orthorhombic InO₂Sc₃ (#59), (012) face | r2SCAN+rVV10 | E_vac − E_F: 3.76 eV